DFT results

## the gas-phase dissociation Nb(tBu)Cl4⁺ (in loosely held pieces) → Nb(tBu)Cl3 + Cl⁺
ωB97M-V//ωB97X-D3(BJ) results
remark: not checked against measurements
dissociation energy at 0 K: 8.41 eV

## excess Au atom in non-crystalline W$_{64}$B$_{20}$N$_{16}$, largest interstitial voids as initial sites, relaxed, arithmetic mean over sites
PBEsol on r2SCAN geometries results
remark: the same calculation in r2SCAN missed its lab check; a learned potential made the glass; other atoms move most in some hops; the glass settled further at some sites; single hops understate the barrier to diffusion
minimum migration energy for one hop: 2.14 eV
dissolution energy at the saddle point of the lowest-barrier hop, relative to bulk Au: 3.23 eV

## substrate-free Hf$_{0.5}$Zr$_{0.5}$O$_2$ film with a thickness of 10 cation layers, cut parallel to the (111) plane of the polar Pca21 crystal, polarized along c, alternating planes of hafnium and zirconium, F⁻ attached to the positive face and fluorine substituted for oxygen on the negative face, 1 of each per 45 Å²
r2SCAN+rVV10 results
remark: not checked against measurements
expansion (+) or contraction (−) of the 1–2 cation layer spacing relative to bulk (numbering starts at the face the polarization points toward): 0.2 %
expansion (+) or contraction (−) of the 2–3 cation layer spacing relative to bulk (numbering starts at the face the polarization points toward): -0.2 %
expansion (+) or contraction (−) of the 3–4 cation layer spacing relative to bulk (numbering starts at the face the polarization points toward): -0.1 %
expansion (+) or contraction (−) of the 4–5 cation layer spacing relative to bulk (numbering starts at the face the polarization points toward): 0.0 %
expansion (+) or contraction (−) of the 5–6 cation layer spacing relative to bulk (numbering starts at the face the polarization points toward): -0.1 %
expansion (+) or contraction (−) of the 6–7 cation layer spacing relative to bulk (numbering starts at the face the polarization points toward): 0.0 %

## amorphous In-Ga-Zn-O (In:Ga:Zn = 3:2:1), O atom (bonded to 2 In and 1 Ga; to 2 In, 1 Ga and 1 Zn without the defect; 3.62 Å from the defect) at an O vacancy holding one H (charge +1; as H on metal; the missing O was bonded to 1 In, 1 Ga and 1 Zn; nearest metals Ga at 1.7 Å, In at 2.0 Å, Zn at 3.2 Å, Ga at 3.2 Å and In at 3.7 Å)
HSE06 on r2SCAN geometries results
remark: such values missed their lab check; a learned potential made the glass; includes a lasting rearrangement of the glass
nuclear quadrupole coupling constant C_Q of ¹⁷O: 5.72 MHz

## hexagonal BN, N–vacancy complex (N$_{B}$–V$_{B}$), at the measured lattice, charge +1, spin 1, about C2v symmetry, nucleus: B with 3 N at 1.43 to 1.46 Å, 2.37 Å from the atom with the most spin, mean of 2 alike
HSE06 results
remark: in a test radical the isotropic part was over 25% off the all-electron value
A(¹¹B) principal value (smallest in magnitude): -0.81 MHz
intermediate-magnitude principal value of A(¹¹B): 1.47 MHz
largest-magnitude principal value of the ¹¹B hyperfine tensor: -2.72 MHz
core-polarization correction to the ¹¹B Fermi-contact hyperfine coupling: -2.07 MHz

## Re [P6$_3$/mmc], isolated 0.72 nm thick (10$\bar{1}$0) slab, atomic layers: 6, termination: Re (both surfaces), as-cut outer layer spacing: 0.80 Å
RPBE on rescaled r2SCAN geometries results
electronic density of states at the Fermi energy, N(E$_F$): 1.06 states/(eV atom)

## AlOs [Pm$\bar{3}$m], Ar bound to the Al vacancy, Ar with 7 Al and 4 Os neighbors, one Os leaving its site to form the antisite Os_Al
r2SCAN+rVV10 on rescaled r2SCAN geometries results
remark: not checked against measurements; the small cell strains the interstitial, raising its energy; the lone vacancy reconstructs, with one Os atom moved from its own site to a site of Al
interstitial Ar–vacancy binding energy without zero-point correction (positive = attractive): 6.41 eV
Ar–vacancy binding energy (relative to interstitial Ar, positive for attraction, with r2SCAN ZPE correction): 6.42 eV

## Cu3 cluster adsorbed on clean IrO$_2$(110), lowest-energy geometry found, no chemical reaction with the support
RPBE results
remark: the same calculation in r2SCAN+rVV10 missed its lab check; the thin slab distorts
per-atom energy with the bulk metal as zero: 0.41 eV
average binding energy per atom of the supported cluster, free-atom reference (positive = bound): 2.63 eV

## amorphous form of Ga$_2$O$_3$, O atom (bonded to 3 Ga; 3.32 Å from the defect) at an O vacancy (charge +2; the missing O was bonded to 3 Ga; nearest metals Ga at 1.9 Å, Ga at 2.1 Å, Ga at 2.4 Å, Ga at 3.5 Å and Ga at 3.5 Å)
LAK on r2SCAN geometries results
remark: such values missed their lab check; a learned potential made the glass
nuclear quadrupole coupling constant C_Q of ¹⁷O: 4.90 MHz

## zinc-blende InP [F-43m], Mn on In's site, net spin 4 μB at charge 0 and 5 μB at charge -1
r2SCAN results
remark: depends on the cell's size; such barriers missed their lab check, and real ones can be far lower
Marcus barrier for electron capture in charge state 0: 2.09 eV
nonradiative hole capture barrier in the Marcus approximation, charge state -1 before capture: 0.05 eV

## H-passivated Si(111), reaction SiH3CH3(g) + H* → SiH2CH3* + H2(g) (exchange with a surface group; the two bonds swap partners) at a surface Si atom, lateral cell area of 1.15 nm²
r2SCAN+rVV10 results
Si-Si bond length of the newly formed bond in the product: 2.35 angstrom

## rutile O$_2$Ti [P4$_2$/mnm], Al–F complex (Al$_{Ti}$–F$_{O}$), charge +1, spin 1/2, about C1 symmetry, nucleus: Al with 5 O at 1.85 to 1.94 Å and 1 F at 1.92 Å, part of the defect, 1.94 Å from the atom with the most spin
DD-PBE0 on HSE06 geometries results
remark: the sign means little, as η is near 1
e²qQ/h of ²⁷Al: 3.68 MHz

## reaction Ti(N(CH3)2)2Cl2* + SiCl3* → Ti(N(CH3)2)2Cl* + SiCl4* on Si/Ti-terminated C54-TiSi2(131) (axes a < b < c)
optB88-vdW//rev-vdW-DF2 results
remark: the same calculation in rev-vdW-DF2 missed its lab check; close to its periodic image, so may depend on the cell's size; only an estimate, as no saddle converged; further bonds break past the saddle; the top lies below the separated reactants or products
transition-state energy relative to the separately adsorbed reactants: 1.28 eV

## intermediate in the formation of W(OH)₄Br and HBr from W(OH)₃Br₂ and H₂O by vapor-phase protonolysis, doublet, whose only reacting bonds are the old H-O and the new W-O
PBE0-D3(BJ)//ωB97X-D3(BJ) results
remark: not checked against measurements; strong spin-orbit coupling is left out
298 K enthalpy referenced to the isolated reactants: -23.6 kJ/mol

## 2H-phase MoS$_2$ (P63/mmc) with 2.08% Te-for-S substitution (dopant concentration 7.7×10²⁰ cm⁻³), layered bulk, neutral dopants in a periodic supercell, undoped r2SCAN+rVV10 lattice parameters, without SOC
HSE06 on r2SCAN+rVV10 geometries results
remark: this method missed its lab check
calculated doping-induced band gap change between the host-like band edges: -0.043 eV

## CNTi$_2$ [I4$_1$/amd], vacancy-mediated Ni diffusion, ordered-alloy cell, substitutional defect at Ti as a complex with a Ti monovacancy
PBEsol on r2SCAN geometries results
remark: the same calculation in r2SCAN missed its lab check; diffusion in real samples may be far faster
activation energy of diffusion with equilibrium vacancies, referenced to bulk Ti: 9.28 eV